First-principles data

According to PBEsol, cuprite (Cu2O) has a formation energy per atom of -0.41 eV/atom. When Cu2O (Pn-3m) is measured, the formation enthalpy is -168.6 kJ/mol (cuprite, 298 K).
At the PBEsol level, Mg3Li2Au intermetallic (space group P-3m1) shows a formation energy per atom of -0.32 eV/atom.
According to PBE, Ni2Cu3 intermetallic (space group C2/m) has a formation energy per atom of 0.02 eV/atom.
At the PET-OMat-S (machine-learned potential) level, As1 Au1 Cu2 S3 Se1 (space group Cm) shows a formation energy per atom of -0.08 eV/atom.
According to PBE, FeMo2Ni2 (space group C2/m) (remark: not the ground state) has a formation energy per atom of -0.01 eV/atom.
According to PET-MAD-S 1.6 (machine-learned potential), Zn3PbSn2As2P4 (space group I212121) has a formation energy per atom of -0.21 eV/atom.
According to LDA, S1 Se1 Ti1 (space group P-3m1) (remark: doubtful: it includes the strain energy of another functional's geometry) has a formation energy per atom of -1.17 eV/atom.
According to PET-MAD-S 1.6 (machine-learned potential), In4 S1 Se3 (space group P21) (remark: doubtful: it relaxed to a cell whose proportions differ from the given one's by over 8%) has a formation energy per atom of -0.66 eV/atom.
At the PET-OMat-S (machine-learned potential) level, the cadmium zinc mercury sulfide Cd9Zn2HgS12 (space group Cm) shows a formation energy per atom of -0.62 eV/atom.
According to LDA, a nanosheet of As1 Br1 W1 (space group P63mc) (number of layers: 1) (remark: doubtful: it includes the strain energy of another functional's geometry) has a formation energy per atom of -0.08 eV/atom.
According to r2SCAN, Ge1 Hf4 O16 Si1 Sn2 (space group P-4m2) has a formation energy per atom of -2.89 eV/atom.
At the PBE level, Y4BiSb3 (space group Pm-3m) shows a formation energy per atom of -1.11 eV/atom.
At the PBEsol level, Ge1 N4 Si2 (space group P21/m) shows a formation energy per atom of -0.90 eV/atom.
At the r2SCAN level, As1 Ni1 P1 (space group Pca21) (remark: doubtful: it includes the strain energy of another functional's geometry) shows a formation energy per atom of -0.33 eV/atom.
At the PBEsol level, Ag5CuSn2 intermetallic (space group Pm) shows a formation energy per atom of -0.01 eV/atom.
At the PET-OMat-S (machine-learned potential) level, the aluminum gallium nitride AlGa3N4 (space group P-43m) shows a formation energy per atom of -0.75 eV/atom.
According to r2SCAN, the aluminum tantalum niobium oxide Al4Ta3NbO16 (space group Immm) has a formation energy per atom of -3.17 eV/atom.
According to RPBE, Ge1 Si3 Ti2 (space group P2/c) (remark: doubtful: it includes the strain energy of another functional's geometry) has a formation energy per atom of -0.45 eV/atom.
According to revPBE, Ge1 Si3 Sn2 (space group Imm2) (remark: doubtful: it includes the strain energy of another functional's geometry) has a formation energy per atom of 0.14 eV/atom.
At the r2SCAN level, RuCoPtNi (space group P4mm) (remark: doubtful: it includes the strain energy of another functional's geometry) shows a formation energy per atom of 0.07 eV/atom.
At the r2SCAN level, alpha-Ga2O3 (remark: doubtful: it includes the strain energy of another functional's geometry) shows a formation energy per atom of -2.07 eV/atom. Measurements on Ga2O3 (C2/m) find a formation enthalpy of -259.9 kcal/mol (298 K).
At the PBE level, Mo3WSi8 (space group Immm) (remark: doubtful: it includes the strain energy of another functional's geometry) shows a formation energy per atom of -0.41 eV/atom.
At the revPBE level, a sheet of FeSe (space group P4/nmm) (1 layer) (remark: doubtful: it includes the strain energy of another functional's geometry) shows a formation energy per atom of -0.04 eV/atom.
At the PBEsol level, Ba1 Hf1 O6 Pb1 Sr1 (space group Pmmm) shows a formation energy per atom of -2.61 eV/atom.
At the PBE level, half-Heusler MgPtSb (space group F-43m) shows a formation energy per atom of -0.71 eV/atom.
At the PBEsol level, L12 Fe3Ni (space group Pm-3m) shows a formation energy per atom of 0.05 eV/atom.
At the PBE level, the tin hafnium oxide Sn3HfO8 (space group Pmmm) (remark: doubtful: it includes the strain energy of another functional's geometry) shows a formation energy per atom of -2.11 eV/atom.
At the MACE-MPA-0 (machine-learned potential) level, ilmenite-type ZnSnO3 (space group R-3) shows a formation energy per atom of -1.67 eV/atom.
At the PBE level, Hf3Zr intermetallic (space group P-6m2) shows a formation energy per atom of 0.00 eV/atom.
According to LDA, monoclinic CoGe (remark: doubtful: it includes the strain energy of another functional's geometry) has a formation energy per atom of -0.23 eV/atom.
At the PET-OMat-S (machine-learned potential) level, Ti2TaGe3 (space group P2/c) shows a formation energy per atom of -0.25 eV/atom.
At the PET-OMAD-S+D3(BJ) (machine-learned potential) level, Ga1 In1 S1 Se1 (space group R3m) shows a formation energy per atom of -0.54 eV/atom.